First-principles data

crystal & system & functional & remark & segregation energy relative to the same defect in bulk TiSi2 (negative = favourable) [eV] \\
\hline
C interstitial transport along the (101) twin in C54-structured TiSi2 & cell setting with a < b < c & r²SCAN & not checked against measurements & -1.05 \\